## polar Pca2_1 Hf0.5Zr0.5O2(111) slab between the (0001) faces of two ruthenium electrodes shorted together, 6 cation planes thick, ordered alloy, hcp Ru strained to fit the film, single domain, polarization counted from cubic fluorite, with Ga in place of all the outermost cations and 1/2 O removed for each outermost cation at its top interface
r²SCAN+rVV10 results
remark: not checked against measurements; an interface reacted
ferroelectric modulation of the two-interface mean electron barrier (P↑ minus P↓): 0.16 eV
Eup − E_down per unit area: -0.71 J m-2
first-order offset voltage applied to the top electrode to make Pup and P_down equally stable: 1.00 V

## tetragonal P4mm PbTiO3(001) ferroelectric capacitor with Ir(001) electrodes under short-circuit boundary conditions, 16 cation-plane slab terminated by TiO2 at the bottom and PbO at the top, Ir electrodes (fcc) strained in-plane to the film, abrupt interfaces, single-domain polarization
PBEsol on r²SCAN+rVV10 geometries results
remark: not checked against measurements; carriers spilled into the film in r2SCAN+rVV10, so barriers and fields reflect a pinned band edge, not the interface
ferroelectric modulation of the two-interface mean electron barrier (P↑ minus P↓): 0.61 eV

## polar Pca2_1 ZrO2(001) slab between the (110) faces of two tungsten electrodes shorted together, 8 cation planes thick, bcc W strained to fit the film, abrupt single-domain model, polarization counted from cubic fluorite, with 1/2 O removed and 1/2 F added for each outermost cation at its top interface
PBEsol on r²SCAN+rVV10 geometries results
remark: not checked against measurements
ferroelectric modulation of the two-interface mean electron barrier (P↑ minus P↓): -0.10 eV
Eup − E_down per unit area: -0.08 J m-2

## wurtzite Al0.67Sc0.33N(0001) thin-film capacitor with its top and bottom Mo(110) electrodes shorted together, 8 cation planes thick, ordered alloy with zigzag chains of the rarer cation, bcc Mo strained to fit the film, abrupt single-domain model, with Hf in place of all the outermost cations at its top interface
TASK on r²SCAN+rVV10 geometries results
remark: not checked against measurements
ferroelectric modulation of the two-interface mean electron barrier (P↑ minus P↓): -0.21 eV

## metal-ferroelectric-metal stack of (111)-oriented Pca2_1 Hf0.5Zr0.5O2 and Pt(111) electrodes at zero bias, 6 cation planes thick, ordered alloy, fcc Pt strained to fit the film, abrupt single-domain model, polarization counted from cubic fluorite, with Ta in place of all the outermost cations and 1/2 O added for each outermost cation at its top interface
r²SCAN+rVV10 results
remark: not checked against measurements; an electrode reconstructed
ferroelectric modulation of the two-interface mean electron barrier (P↑ minus P↓): 0.07 eV
Eup − E_down per unit area: 0.02 J m-2
first-order offset voltage applied to the top electrode to make Pup and P_down equally stable: -0.04 V

## MFM capacitor at V = 0 (film: Pca21 Hf0.5Zr0.5O2 (001), both electrodes: RuO2 (100) with O termination), 8 cation planes thick, ordered alloy, rutile RuO2 strained to fit the film, abrupt single-domain model, polarization counted from cubic fluorite, with 1 O removed for each outermost cation at its top interface
TASK on r²SCAN+rVV10 geometries results
remark: not checked against measurements; an electrode reconstructed; sensitive to spin
ferroelectric modulation of the two-interface mean electron barrier (P↑ minus P↓): 1.03 eV

## a shorted capacitor of wurtzite Al0.67Sc0.33N (0001) on Ti-ended TiN(111) and under W(110), 8 cation planes thick, ordered alloy with zigzag chains of the rarer cation, rock-salt TiN and bcc W strained to fit the film, abrupt single-domain model
PBEsol on r²SCAN+rVV10 geometries results
remark: not checked against measurements; the bottom electrode is strained by up to 5.6%
ferroelectric modulation of the two-interface mean electron barrier (P↑ minus P↓): -0.28 eV
Eup − E_down per unit area: -1.03 J m-2

## a shorted capacitor of tetragonal (P4mm) PbTiO3 (001) between Al(001) electrodes, 16 cation planes thick, ending in TiO2 below and PbO above, fcc Al strained to fit the film, abrupt single-domain model
PBEsol on r²SCAN+rVV10 geometries results
remark: not checked against measurements; carriers spilled into the film in r2SCAN+rVV10, so barriers and fields reflect a pinned band edge, not the interface; an electrode reconstructed; sensitive to the k-mesh
ferroelectric modulation of the two-interface mean electron barrier (P↑ minus P↓): 0.20 eV

## a shorted capacitor of polar (Pca21) ZrO2 (001) between Mo(110) electrodes, 8 cation planes thick, bcc Mo strained to fit the film, abrupt single-domain model, polarization counted from cubic fluorite, with 1 O added for each outermost cation at its top interface
RPBE on r²SCAN+rVV10 geometries results
remark: not checked against measurements
ferroelectric modulation of the two-interface mean electron barrier (P↑ minus P↓): -0.10 eV

## polar Pca2_1 Hf0.5Zr0.5O2(001) slab between the (110) faces of two molybdenum electrodes shorted together, N = 8 cation planes, ordered solid solution, bcc Mo coherently strained to the film, abrupt single-domain slab, P measured from cubic Fm-3m fluorite, one monolayer of W in place of the top electrode's first plane
r²SCAN+rVV10 results
remark: not checked against measurements
ferroelectric modulation of the two-interface mean electron barrier (P↑ minus P↓): 0.23 eV
Eup − E_down per unit area: -0.23 J m-2
first-order offset voltage applied to the top electrode to make Pup and P_down equally stable: 0.20 V

## shorted MFM stack of RuAl(110)/o-Hf0.5Zr0.5O2(001) (Pca21)/RuAl(110), 8 cation planes thick, ordered alloy, CsCl-type RuAl strained to fit the film, abrupt single-domain model, polarization counted from cubic fluorite, with 1 O added for each outermost cation at its top interface
RPBE on r²SCAN+rVV10 geometries results
remark: not checked against measurements; an electrode reconstructed
ferroelectric modulation of the two-interface mean electron barrier (P↑ minus P↓): -0.13 eV
Eup − E_down per unit area: -0.40 J m-2

## a shorted capacitor of wurtzite Al0.67Sc0.33N (0001) between W(110) electrodes, 8 cation planes thick, ordered alloy with zigzag chains of the rarer cation, bcc W strained to fit the film, abrupt single-domain model, with 1 N added for each outermost cation at its top interface
r²SCAN+rVV10 results
remark: not checked against measurements; an electrode reconstructed
ferroelectric modulation of the two-interface mean electron barrier (P↑ minus P↓): -0.39 eV
Eup − E_down per unit area: -2.38 J m-2
first-order offset voltage applied to the top electrode to make Pup and P_down equally stable: 1.13 V

## a shorted capacitor of polar (Pca21) Hf0.5Zr0.5O2 (001) between W(110) electrodes, 8 cation planes thick, ordered alloy, bcc W strained to fit the film, abrupt single-domain model, polarization counted from cubic fluorite, with Sc in place of all the outermost cations and 1/2 O removed for each outermost cation at its top interface
TASK on r²SCAN+rVV10 geometries results
remark: not checked against measurements
ferroelectric modulation of the two-interface mean electron barrier (P↑ minus P↓): -1.22 eV